Calculated properties

Formula	Space group	Theory	K_0 [GPa]
Na2La14Ge7Te8	C2/m	r2SCAN	46